Calculated properties

Ni₂AcGe(101̄7) surface in R3̄m, no. 166, non-spin-polarized
functional: r2SCAN
specific surface energy: 1.2 J/m2

SnCu₄O₄ in P1, no. 1
functional: r2SCAN+rVV10
heat of formation: -0.9 eV per atom

Nb3Mn20C6 in Fm-3m
functional: r2SCAN
crystallographic density D_x: 7.40 g/cm³
E_hull (compound itself excluded from the hull): 214 meV per atom
cohesive energy: 4.43 eV per atom
DOS at the Fermi level: 0.38 per eV per atom

Sn₂BaAsN in P2₁/c, no. 14
functional: r2SCAN
V/N: 26 Å^3/atom

Mn₅Nb₂Ti₃ in C2/m, no. 12
functional: r2SCAN
heat of formation: -0.1 eV per atom

Y2Ge in I212121
functional: PET-OMat, harmonic, on a structure that the potential relaxed and DFT didn't
minimum optical mode frequency at Γ from a machine-learning force field (MLFF, imaginary modes negative): 13 cm⁻¹
highest Γ-point phonon frequency without LO-TO splitting (machine-learning potential): 214 cm⁻¹
lowest cell-doubling zone-boundary phonon frequency (MLIP, imaginary modes shown as negative): 3 cm⁻¹
largest imaginary phonon frequency from a machine-learning potential (given as negative, 0 if none): 0 cm⁻¹
maximum phonon frequency (machine-learning potential): 214 cm⁻¹
⟨ω_ph⟩ (ML potential): 127 cm⁻¹

CoSe2 in Pnma
functional: r2SCAN
calculated bandgap energy: 0.0 eV
experiment: CoSe2 (pyrite, Pa-3): band gap 0 eV (a metal, no gap)

CdZnB2As4 in I-42m
functional: r2SCAN+rVV10
shear modulus of elasticity: 48 GPa
elastic modulus: 122 GPa

RbCuCoO2 in P21
functional: r2SCAN+U
V/N: 19 Å^3/atom

TaVC2 in R-3m
functional: r2SCAN
V/N: 10 Å^3/atom

CdBr₂Cl₃ in P1, no. 1
functional: DD-r2SCANH with spin-orbit coupling
smallest vertical gap relative to the band gap E_g, both from DD-r2SCANH: 0.00 eV

Mo₂SrO₄ in I4₁/amd, no. 141
functional: r2SCAN+U
highest magnetic moment on any atom: 1.77 μ_B
saturation magnetisation μ_0M_s: 0.00 T
energetic preference for ferromagnetism over the lowest-lying alternative ordering: -42.3 meV per magnetic atom

Fe₃Li₂N₃ in P1, no. 1
functional: r2SCAN
shear modulus of elasticity: 54 GPa
elastic modulus: 140 GPa

WZn₃O₅ in P1, no. 1
functional: r2SCAN
heat of formation: -1.7 eV per atom

C₆Bi₁₁ in P3̄m1, no. 164, non-spin-polarized
functional: r2SCAN+rVV10
V/N: 26 Å^3/atom

columbite Nb₂MgO₆
functional: r2SCAN
shear modulus of elasticity: 76 GPa
elastic modulus: 195 GPa

AgRuV₂ in P4/nmm, no. 129
functional: r2SCAN
heat of formation: -0.3 eV per atom

La₅Sb₄P in P3̄m1, no. 164
functional: r2SCAN+rVV10
magnetic moment: 0.0 μ_B/atom

Ir₆NbTa in Fm3̄m, no. 225
functional: r2SCAN, with faces that a learned potential relaxed and DFT didn't
nanoparticle formation energy ΔE_f at a size of 5 nm, using slab models relaxed only with a machine-learned interatomic potential: -0.298 eV per atom

WMnB in Fmmm, (101) surface
functional: r2SCAN
work function Φ: 3.8 eV

Fe₃BaRbO₆ in C222₁, no. 20
functional: HSE06
calculated bandgap energy: 4.3 eV

LiCu2AsO4 in I-42m
functional: r2SCAN+U+rVV10
shear modulus of elasticity: 22.8 GPa
elastic modulus: 63.5 GPa

CaAl2HfO6 in Pnnm
functional: r2SCAN
V/N: 11 Å^3/atom

Nb₁₄CrN₁₅ in P6̄2m, no. 189
functional: r2SCAN
crystallographic density D_x: 7.62 g/cm³
E_hull (compound itself excluded from the hull): 31 meV per atom
cohesive energy: 6.79 eV per atom
DOS at the Fermi level: 0.18 per eV per atom

A15 CrNb₃
functional: r2SCAN
crystallographic density D_x: 7.97 g/cm³
cohesive energy: 5.60 eV per atom
DOS at the Fermi level: 1.044 per eV per atom

NbRhF₈ in C2/c, no. 15
functional: r2SCAN+rVV10
calculated bandgap energy: 2.0 eV

AlGaNiS₄ in P4₁22, no. 91
functional: r2SCAN+rVV10
crystallographic density D_x: 3.86 g/cm³
cohesive energy: 4.34 eV per atom

MgZn2GaN3 in R3m
functional: r2SCAN
V/N: 12 Å^3/atom

Sn₂K₂Se₃ in P2₁3, no. 198
functional: rev-vdW-DF2
magnetic moment: 0.0 μ_B/atom

CuAsF₆ in R3̄, no. 148
functional: r2SCAN
V/N: 13 Å^3/atom

CaBaS₂ in R3̄m, no. 166
functional: r2SCAN
crystallographic density D_x: 3.60 g/cm³
E_hull (compound itself excluded from the hull): 52 meV per atom
cohesive energy: 4.90 eV per atom

SnCu₄Te₄ in P4̄, no. 81
functional: r2SCAN+rVV10
V/N: 25 Å^3/atom